DFT results

(001)-oriented Rh3Pb3Bi4 surface in I4/mcm by r2SCAN+rVV10 => work function 4.15 eV
(132)-oriented ZrReN3 surface in Cmcm by r2SCAN => work function 4.05 eV